When In incorporated on the Mg sublattice in Ca4MgAu in #216 (1 out of 4) is calculated with MACE-MPA-0 (machine-learned potential), the substitution energy is -0.89 eV.
We ran PBEsol on Cs incorporated on the K sublattice in KAg2AlF6 in #148 (1 out of 4) and found that its substitution energy is 0.28 eV.
We ran HSE06 on Pb incorporated on the Al sublattice in Nb2AlC MAX phase in #194 (1 out of 8) (remark: doubtful: it includes the strain energy of another functional's geometry) and found that its substitution energy is 1.30 eV.
When Ge incorporated on the C sublattice (next to 1 Si and 3 Ti) in Ti2SiMoC4 in #156 (1 out of 16) is calculated with WC (remark: doubtful: it includes the strain energy of another functional's geometry), the substitution energy is 2.47 eV.
We ran MACE-MPA-0 (machine-learned potential) on Nb substituting for Hf in ScHfPt4Al2 in P-6m2 (1 in 4) and found that its substitution energy is 1.05 eV.
We ran r2SCAN on Cu incorporated on the Pd sublattice in MgPtPd2 in #123 (1 out of 16) and found that its substitution energy is 0.13 eV.
We ran PBEsol on Ga incorporated on the Ge sublattice (site 1 of 3) in HfCo6Ge4Si2 in #149 (1 out of 12) and found that its substitution energy is 0.09 eV.
We ran HSE06 on Mn incorporated on the Ni sublattice (next to 8 Al, 5 Ni and 1 Ru) in RuCo2Ni3Al6 in #25 (1 out of 6) (remark: doubtful: it includes the strain energy of another functional's geometry) and found that its substitution energy is 1.25 eV.
When Br incorporated on the S sublattice (next to 1 Ag and 3 Ni) in Ni6AgS8 in #148 (1 out of 16) is calculated with SOGGA (remark: doubtful: it includes the strain energy of another functional's geometry), the substitution energy is 0.26 eV.
When Eu incorporated on the La sublattice in 3R-LaCuO2 (1 out of 8) is calculated with MACE-MPA-0 (machine-learned potential), the substitution energy is 1.77 eV.
We ran r2SCAN on Pd incorporated on the Ir sublattice (site 2 of 2) in VCrIr6 in #187 (1 out of 18) and found that its substitution energy is 0.79 eV.
We ran HSE06 on Ga substituting for Si (5-fold site) in YIrSi3 in I4mm (1 in 15) and found that its substitution energy is 0.27 eV.
When K incorporated on the Ba sublattice in BaCa2LaAg4 in #166 (1 out of 4) is calculated with r2SCAN, the substitution energy is 1.00 eV.
When Lu incorporated on the Pt sublattice in PtS in #131 (1 out of 16) is calculated with r2SCAN, the substitution energy is -2.57 eV.
When N incorporated on the O sublattice (site 4 of 5) in LiHFeAsO5 in #2 (1 out of 20) is calculated with HSE06 (remark: not the ground state; doubtful: it includes the strain energy of another functional's geometry), the substitution energy is 5.07 eV.
When Fe incorporated on the Ni sublattice (site 1 of 3) in CoNi7 in #187 (1 out of 21) is calculated with PET-OMat-S (machine-learned potential), the substitution energy is -0.42 eV.
We ran HSE06 on Zn incorporated on the Ga sublattice in Ga2SiS in #122 (1 out of 20) (remark: doubtful: it includes the strain energy of another functional's geometry) and found that its substitution energy is 0.88 eV.
We ran r2SCAN+SOC on Pb substituting for As in ScPd4As2 in P42/mnm (1 in 8) and found that its substitution energy is 1.15 eV.
We ran PET-OMat-S (machine-learned potential) on As incorporated on the P sublattice in GaP in #136 (1 out of 16) and found that its substitution energy is 0.21 eV.
We ran r2SCAN on Au incorporated on the Ge sublattice in post-perovskite MgGeO3 (1 out of 6) and found that its substitution energy is 6.48 eV.
When Zn incorporated on the Ta sublattice in TaB2 in #164 (1 out of 18) is calculated with MACE-MPA-0 (machine-learned potential), the substitution energy is 2.90 eV.
We ran PBEsol on Re incorporated on the Mo sublattice (site 3 of 4) in Nb3Mo13 in #221 (1 out of 26) and found that its substitution energy is -0.03 eV.
We ran PBEsol on Cd substituting for La in MgLa2GeO6 in R-3 (1 in 6) and found that its substitution energy is 8.02 eV.
When Al substituting for Sn in Ag2InSnTe4 in I-42m (1 in 4) is calculated with r2SCAN+rVV10, the substitution energy is -1.17 eV.